Computed values

Task: estimate the ωB97M-V//r²SCAN+rVV10 result for Hf(NO3)4 adsorbed on a full inhibitor layer of butanethiol (bound by BuSH + OH* → C4H9S* + H2O; 3.3 per nm²) on amorphous HfO2 with 6.7 OH per nm² (1.19 nm² cell) (remark: not checked against measurements; includes a rearrangement of the surface; one patch of a glass that a learned potential made).
Answer: molecular adsorption energy, E(surface + molecule) − E(surface) − E(molecule) -1.56 eV

Task: estimate the optB88-vdW//r²SCAN+rVV10 result for MoO2Cl2 adsorbed on a full inhibitor layer of aniline (bound by aniline → C6H6N* + ½ H2; 3.3 per nm²), less one molecule per cell, on clean (10-10) facet of Ru (0.92 nm² surface unit cell) (remark: not checked against measurements; its electronic state is in doubt; r2SCAN+rVV10's magnetism here may be an artefact).
Answer: molecular adsorption energy, E(surface + molecule) − E(surface) − E(molecule) -2.19 eV

Q: What does r²SCAN+rVV10 give for (cyclopentadienyl)trimethoxohafnium adsorbed on a full inhibitor layer of acetylacetone (enol) (bound by Hacac → C5H7O2* + ½ H2; 2.7 per nm²) on clean (111) facet of Cu (1.48 nm² surface unit cell) (remark: not checked against measurements; the inhibitors move aside, over an unknown barrier)?
A: The molecular adsorption energy, E(surface + molecule) − E(surface) − E(molecule) is -0.64 eV.

Q: What does HSE06-D3(BJ)//r²SCAN+rVV10 give for H2 adsorbed on Si(100)-(2×1), with one H on each dimer atom, carrying the product of Si-H* + MoCp2H2 → Si-MoH2(C5H5)* + CpH (1.18 nm² cell) (remark: not checked against measurements; the precursor's own reaction is doubtful)?
A: The molecular adsorption energy, E(surface + molecule) − E(surface) − E(molecule) is -0.06 eV.

Q: What does r²SCAN+rVV10 give for bis(N,N'-diisopropylacetamidinato)cobalt adsorbed on a full inhibitor layer of (dimethylamino)trimethylsilane (bound by SiMe3(NMe2) + H* → SiC3H9* + C2H7N; 2.8 per nm²), less one molecule per cell, on a-SiO$_{2}$ with a surface OH coverage of 4.1 per nm² (1.45 nm² surface unit cell) (remark: not checked against measurements; one patch of a glass that a learned potential made; the slab has a lower form)?
A: The molecular adsorption energy, E(surface + molecule) − E(surface) − E(molecule) is -0.82 eV.

Task: estimate the optB88-vdW//r²SCAN+rVV10 result for Mo(CO)6 adsorbed on a full inhibitor layer of butylphosphonic acid (bound by BuPO3H2 → PC4H10O3* + ½ H2; 5.6 per nm²) on bare TiN(100) (1.78 nm² cell) (remark: not checked against measurements).
Answer: molecular adsorption energy, E(surface + molecule) − E(surface) − E(molecule) -0.42 eV

Q: What does r²SCAN+rVV10 give for Mo(CO)6 adsorbed on a full inhibitor layer of 3-hexyne (bound by hexyne → C6H9* + ½ H2; 3.3 per nm²), less one molecule per cell, on clean (110) facet of Mo (1.54 nm² surface unit cell) (remark: not checked against measurements)?
A: The molecular adsorption energy, E(surface + molecule) − E(surface) − E(molecule) is -0.52 eV.

Task: estimate the RPBE//r²SCAN+rVV10 result for bis(cyclopentadienyl)cobalt adsorbed on disordered RuO2 layer on Ru(0001), with 3.8 OH per nm² (a model of ruthenium's native oxide) (1.57 nm² cell) (remark: not checked against measurements; crowded by its periodic images; its electronic state is in doubt; one patch of a glass that a learned potential made; the adsorbed molecule is an ion).
Answer: molecular adsorption energy, E(surface + molecule) − E(surface) − E(molecule) -0.78 eV

Task: estimate the r²SCAN+rVV10 result for H2 adsorbed on Cu2O(100) with 5.6 bridging OH per nm² (a model of copper's native oxide), carrying the product of O-H* + MoOF4 → O-MoOF3* + HF (1.43 nm² cell) (remark: not checked against measurements; the precursor's own reaction is doubtful).
Answer: molecular adsorption energy, E(surface + molecule) − E(surface) − E(molecule) -0.10 eV

Q: What does r²SCAN+rVV10 give for HfCl4 adsorbed on a full inhibitor layer of (3-aminopropyl)triethoxysilane (bound by APTES → SiC9H22NO3* + H*; 1.7 per nm²) on non-crystalline Si$_{3}$N$_{4}$ with 4.3 surface NH$_{2}$ and 4.3 surface NH per square nanometer (1.16 nm² surface unit cell) (remark: not checked against measurements; one patch of a glass that a learned potential made; the reference layer relaxed to a lower form; the slab has a lower form)?
A: The molecular adsorption energy, E(surface + molecule) − E(surface) − E(molecule) is -1.85 eV.

Task: estimate the optB88-vdW//r²SCAN+rVV10 result for HfCl4 adsorbed on a full inhibitor layer of bis(dimethylamino)dimethylsilane (bound by SiMe2(NMe2)2 + H* → SiC4H12N* + C2H7N; 2.0 per nm²), less one molecule per cell, on Mo native oxide, modeled as a-MoO$_{3}$ with 4.1 OH/nm² (1.46 nm² surface unit cell) (remark: not checked against measurements; one patch of a glass that a learned potential made).
Answer: molecular adsorption energy, E(surface + molecule) − E(surface) − E(molecule) -1.27 eV

Q: What does ωB97M-V//r²SCAN+rVV10 give for tricarbonyl(2,3-dimethylbutadiene)ruthenium adsorbed on clean amorphous Al$_{2}$O$_{3}$ (1.11 nm² surface unit cell) (remark: not checked against measurements; one patch of a glass that a learned potential made)?
A: The molecular adsorption energy, E(surface + molecule) − E(surface) − E(molecule) is -1.15 eV.

Q: What does optB88-vdW//r²SCAN+rVV10 give for MoF6 adsorbed on clean (010) surface of orthorhombic NiSi (Pnma, b < a and b < c) (1.13 nm² surface unit cell) (remark: not checked against measurements; a lower, reacted state exists; the adsorbed molecule has a nearly broken bond; the slab has a lower form)?
A: The molecular adsorption energy, E(surface + molecule) − E(surface) − E(molecule) is -2.77 eV.

Q: What does rev-vdW-DF2//r²SCAN+rVV10 give for H2 adsorbed on amorphous Ta2O5 with 4.7 OH per nm², carrying the product of O-H* + MoCp2H2 → O-MoH(C5H5)2* + H2 (1.27 nm² cell) (remark: not checked against measurements; one patch of a glass that a learned potential made; the precursor's own reaction is doubtful; the slab has a lower form)?
A: The molecular adsorption energy, E(surface + molecule) − E(surface) − E(molecule) is -0.06 eV.

Task: estimate the rev-vdW-DF2//r²SCAN+rVV10 result for bis(ethylcyclopentadienyl)ruthenium adsorbed on a full inhibitor layer of (dimethylamino)trimethylsilane (bound by SiMe3(NMe2) + H* → SiC3H9* + C2H7N; 2.3 per nm²) on rutile SnO$_{2}$(110) bearing 4.7 on-top (terminal) OH and 4.7 bridging OH per square nanometre (1.29 nm² surface unit cell) (remark: not checked against measurements; sensitive to the slab's thickness).
Answer: molecular adsorption energy, E(surface + molecule) − E(surface) − E(molecule) -0.47 eV

Task: estimate the rev-vdW-DF2//r²SCAN+rVV10 result for MoO2Cl2 adsorbed on a full inhibitor layer of 3-hexyne (bound by hexyne + H* → C6H11*; 2.8 per nm²), less one molecule per cell, on wurtzite CoO(0001) with 5.7 bridging OH per nm² (a model of cobalt's native oxide) (1.40 nm² cell) (remark: not checked against measurements; includes a rearrangement of the surface; this method nearly closes the oxide's gap).
Answer: molecular adsorption energy, E(surface + molecule) − E(surface) − E(molecule) -1.98 eV

Task: estimate the rev-vdW-DF2//r²SCAN+rVV10 result for H2 adsorbed on a full inhibitor layer of 3-hexyne (bound by hexyne → C6H9* + ½ H2; 3.0 per nm²) on bare Pt(111) (1.67 nm² cell) (remark: r2SCAN+rVV10 missed its lab check on layers' densities and losses).
Answer: molecular adsorption energy, E(surface + molecule) − E(surface) − E(molecule) -0.08 eV

Q: What does r²SCAN+rVV10 give for bis(ethylcyclopentadienyl)ruthenium adsorbed on a full inhibitor layer of (dimethylamino)trimethylsilane (bound by SiMe3(NMe2) → SiC5H14N* + ½ H2; 2.0 per nm²), less one molecule per cell, on β-Mo$_{2}$N-type W$_{2}$N(001), tetragonal, bare (1.46 nm² surface unit cell) (remark: not checked against measurements; its electronic state is in doubt; the slab has a lower form)?
A: The molecular adsorption energy, E(surface + molecule) − E(surface) − E(molecule) is -1.13 eV.

Q: What does rev-vdW-DF2//r²SCAN+rVV10 give for dimethylbis(methylcyclopentadienyl)hafnium adsorbed on a full inhibitor layer of butanethiol (bound by BuSH → C4H9S* + ½ H2; 6.1 per nm²), less one molecule per cell, on clean (110) facet of W (1.48 nm² surface unit cell) (remark: not checked against measurements; the reference layer relaxed to a lower form)?
A: The molecular adsorption energy, E(surface + molecule) − E(surface) − E(molecule) is -0.58 eV.

Task: estimate the r²SCAN+rVV10 result for tetrakis(ethylmethylamido)hafnium adsorbed on 4H-SiC(0001), with one OH on each top Si atom (1.80 nm² cell) (remark: not checked against measurements; on the hexagonally stacked one of this polytype's two terraces).
Answer: molecular adsorption energy, E(surface + molecule) − E(surface) − E(molecule) -0.82 eV